Calculated properties

O-deficient site (V_O) with added N close to the a-Al2O3/a-InGa3Zn2O8 interface (within non-crystalline InGa3Zn2O8, 2.6 Å from interface no. 1) was studied in HISS (remark: one site in one model; shallow levels aren't counted; includes a wider rearrangement of the stack), where its stable charge state at the VBM of amorphous InGa3Zn2O8 equals 2 e and its q at EF = E_CBM of amorphous InGa3Zn2O8 equals -1 e.
Within DD-RSH-CAM, Ru at an interstitial site in ferroelectric orthorhombic hafnia is found to have a d_min(Ru–O), q = -2 of 1.99 angstrom.
R3m-phase InGaZnO4 doped on the Ga site at Si/(Si + Ga) = 11.1 at.% (1.4×10²¹ Si atoms/cm³) (Ga/Zn layer-ordered crystal, periodic neutral dopants, pristine r2SCAN cell, no SOC) was studied in LAK on r2SCAN geometries (remark: the same calculation in HSE06 missed its lab check), where its EF relative to the VB edge equals 3.294 eV, its increase in the optical absorption threshold energy equals 1.327 eV, its electron optical effective mass equals 0.470 m₀ and its Drude plasma frequency equals 2.00 eV.
Within HSE06, oxygen vacancy in amorphous InGaZnO4 (168-atom supercell, sample 7, EF at the CBM, referenced to ½O2) (remark: a learned potential made the glass; not checked against measurements) is found to have a formation energy of the most favorable site in the +2 charge state of 1.83 eV and a formation energy of the most favorable site in the 0 charge state of 2.44 eV.
Within HISS, amorphous indium gallium zinc oxide (In:Ga:Zn = 3:2:1 in atomic ratio) with interstitial oxygen (at a site where it rests at charge 0 as a peroxide ion, with O bonded to In at 2.14 Å, In at 2.14 Å, and O bonded to Zn at 1.96 Å, In at 2.24 Å, Zn at 2.30 Å) (remark: a learned potential made the glass; not checked against measurements, and a related check on crystals missed; a single hole may be bound too weakly; one site in one model) is found to have a correlation energy U of -0.05 eV.
Within HSE06-D3(BJ)//r2SCAN+rVV10, the etch step (*O)3SiH + HCl(g) → (*O)2SiHCl + *OH (HCl breaking the Si-O back bond) on α-cristobalite SiO2(101) with 4.9 Si-H per nm² (cell area 1.63 nm²) (remark: r2SCAN+rVV10 missed its lab check on barriers) is found to have an E(TS) − E(adsorbed reactants) of 1.32 eV, a saddle-point energy relative to the separated-reactant asymptote of 1.05 eV, a reverse activation energy of 0.39 eV and an overall energy barrier (largest rise from any state to a later one) of 1.32 eV.
Within LDA, a bilayer of MoSSe (Se-Mo-S from the bottom) on MoSe2 in AbA BcB stacking (sites lettered from the bottom, anions in capitals, strained to a common lattice) (remark: not checked against measurements) is found to have an interlayer distance between facing atomic planes of 3.074 angstrom, an electrostatic potential offset between vacuum plateaus (top minus bottom) of -775.1 mV, an in-plane rigid-layer mode frequency of 20.4 cm-1 and an interlayer breathing mode of rigid layers of 31.1 cm-1.
breakdown of COOH already adsorbed on Co/Si-terminated CoSi2(110) into CO* and OH* was studied in r2SCAN+rVV10//rev-vdW-DF2 (remark: the same calculation in rev-vdW-DF2 missed its lab check; the saddle is mainly another motion than the bond's breaking), where its forward activation barrier from the adsorbed reactant equals 1.03 eV.